DFT results

Within WC, monoclinic Bi2CaOS3 (space group Cm) (remark: doubtful: it includes the strain energy of another functional's geometry) is found to have a ΔHf of -1.07 eV atom⁻¹.

Within SevenNet-0 (machine-learned potential), orthorhombic Hf2N4TiV (space group Pmm2) is found to have a ΔHf of -1.57 eV atom⁻¹.

orthorhombic Al5As4Sb (space group Immm) was studied in SevenNet-0 (machine-learned potential), where its ΔHf equals -0.18 eV atom⁻¹.

triclinic BrCl3I4Se4 (space group P1) was studied in r²SCAN+D3(BJ), where its ΔHf equals -0.29 eV atom⁻¹.